formula & space group & theory & result \\
\hline
triclinic C$_{13}$H$_{13}$NO$_{2}$ & P-1 & r2SCAN+rVV10 & nearest neighbours (C–H) 1.08 Å; nearest neighbours (C–O) 1.21 Å; nearest neighbours (C–N) 1.33 Å; nearest neighbours (C–C) 1.35 Å \\
Mg4Pd3Pt & R-3m & r²SCAN & nearest neighbours (Mg–Pd) 2.72 Å; nearest neighbours (Mg–Pt) 2.72 Å \\
monoclinic KNa$_{5}$H$_{6}$ & C2/m & r²SCAN & nearest neighbours (Na–H) 2.31 Å; nearest neighbours (K–H) 2.62 Å \\
Mg2Ir5AlB2 & P4/mbm & r²SCAN & nearest neighbours (Ir–B) 2.16 Å; nearest neighbours (Ir–Al) 2.57 Å; nearest neighbours (Mg–B) 2.62 Å \\
orthorhombic BaAuScTe$_{2}$Se & Cmcm & r2SCAN+rVV10 & nearest neighbours (Au–Se) 2.64 Å; nearest neighbours (Au–Te) 2.70 Å; nearest neighbours (Sc–Se) 2.89 Å; nearest neighbours (Ba–Se) 3.30 Å \\
orthorhombic HfTa$_{2}$Ru$_{3}$ & Cmmm & r²SCAN & nearest neighbours (Ta–Ru) 2.71 Å; nearest neighbours (Hf–Ru) 2.76 Å \\
monoclinic AgGa$_{4}$Al$_{5}$ & C2/m & r²SCAN & nearest neighbours (Ag–Al) 2.78 Å; nearest neighbours (Ga–Al) 2.78 Å \\
monoclinic ScCo$_{3}$Si$_{2}$ & C2/m & r²SCAN & nearest neighbours (Co–Si) 2.19 Å; nearest neighbours (Sc–Co) 2.77 Å; nearest neighbours (Sc–Si) 2.81 Å \\
Cs2In2As2O7 & Imm2 & r²SCAN & nearest neighbours (As–O) 1.76 Å; nearest neighbours (In–O) 2.01 Å; nearest neighbours (Cs–O) 2.93 Å \\
Rb3V2Br9 & P63/mmc & r2SCAN+U+rVV10 & nearest neighbours (V–Br) 2.46 Å; nearest neighbours (Rb–Br) 3.63 Å \\
tetragonal LaMn$_{2}$GeSi & I4mm & r²SCAN & nearest neighbours (Mn–Si) 2.51 Å; nearest neighbours (Mn–Ge) 2.56 Å; nearest neighbours (La–Ge) 3.24 Å \\
monoclinic Ca$_{6}$IrZn$_{2}$ & P2$_{1}$/c & r²SCAN & nearest neighbours (Ca–Ir) 2.74 Å; nearest neighbours (Ca–Zn) 3.13 Å \\